Calculations on Y<sub>2</sub>CoCu intermetallic [P4/mmm] with r2SCAN+SOC (remark: not the ground state) yield a net magnetic moment μ of 0.2 Bohr magnetons per atom.

Calculations on MnCo2Zn3 [Cmmm] (+1% biaxial strain in the (001) plane) with LDA yield a net magnetic moment μ of 0.8 Bohr magnetons per atom.

With HSE12s, we obtain for EuMg<sub>5</sub> intermetallic [P6/mmm] a net magnetic moment μ of 1.2 Bohr magnetons per atom.

With PBEsol, we obtain for Fe<sub>3</sub>Co<sub>4</sub>Sn<sub>2</sub> intermetallic [P-3m1] a net magnetic moment μ of 1.5 Bohr magnetons per atom.

Calculations on iridium copper oxide (IrCuO<sub>4</sub>) [Cmmm] with HSE12s yield a net magnetic moment μ of 0.3 Bohr magnetons per atom.

Calculations on MgMn4S4Te [I-4m2] with PBEsol+SOC yield a net magnetic moment μ of 2.0 Bohr magnetons per atom.

Calculations on Co<sub>2</sub>NiCu<sub>2</sub> intermetallic [C2/m] (-1% uniaxial strain along [010]) with PBEsol yield a net magnetic moment μ of 0.7 Bohr magnetons per atom.

Calculations on barium osmium iron oxide (BaOsFeO<sub>6</sub>) [P-31m] with HSE06 yield a net magnetic moment μ of 0.3 Bohr magnetons per atom.

With r2SCAN+SOC, we obtain for Co<sub>4</sub>PtCu intermetallic [P-6] a net magnetic moment μ of 1.3 Bohr magnetons per atom.

With HSE06, we obtain for Dy2CuGa [P4/mmm] (-2.25% uniaxial strain along [001], other dimensions held) (remark: not the ground state) a net magnetic moment μ of 2.6 Bohr magnetons per atom.

Calculations on Mn<sub>3</sub>Fe<sub>2</sub>Ni<sub>2</sub> intermetallic [Imm2] (at 15 GPa) with PBEsol (remark: doubtful) yield a net magnetic moment μ of 0.2 Bohr magnetons per atom.

With HISS, we obtain for Ni<sub>7</sub>Co intermetallic [R-3m] (remark: doubtful: the cell isn't fully relaxed) a net magnetic moment μ of 1.2 Bohr magnetons per atom.

Calculations on CuAs<sub>2</sub>O<sub>6</sub> [P-1] (-2.4% uniaxial strain along [010]) with PBEsol+D3(BJ) yield a net magnetic moment μ of 0.1 Bohr magnetons per atom.

Calculations on platinum cobalt copper oxide (Pt<sub>4</sub>CoCu<sub>3</sub>O<sub>8</sub>) [R-3m] with BEEF-vdW (remark: doubtful) yield a net magnetic moment μ of 0.1 Bohr magnetons per atom.

Calculations on CoNi<sub>3</sub>Al<sub>2</sub> intermetallic [Pmmm] (spins parallel) with LDA yield a net magnetic moment μ of 0.3 Bohr magnetons per atom.

With PBEsol, we obtain for NiAg<sub>2</sub> intermetallic [C2/m] (at 16 GPa) a net magnetic moment μ of 0.0 Bohr magnetons per atom.